Simulation summary

r2SCAN meta-GGA run on strontium aluminum germanide (Sr3Al2Ge4) (space group C2/m, no. 12), (110)-oriented surface, 7.9-Å-thick slab finished: electron affinity χ = 2.89 eV
HSE06+D3(BJ) run on AsP (space group P3m1), sheet, 1 layer (remark: doubtful) finished: electron affinity χ = 3.97 eV
HSE12 run on CmCl3(10-10) surface (space group P63/m, no. 176), 19.1-Å-thick slab finished: electron affinity χ = 3.04 eV
HSE06 hybrid DFT run on AgCuHgSiS4(100) surface (space group I-4, no. 82), 8.3-Å-thick slab finished: electron affinity χ = 5.65 eV